Simulation summary

Task: estimate the HSE06 on r²SCAN+rVV10 geometries result for polar o-Hf0.5Zr0.5O2 with 6.25% of the cations replaced by Ge (film orientation (001), biaxial strain -3%, one Hf15Zr15Ge2O64 SQS, switching path: uniform, via tetragonal).
Answer: calculated band gap Eg (at the transition state) 5.60 eV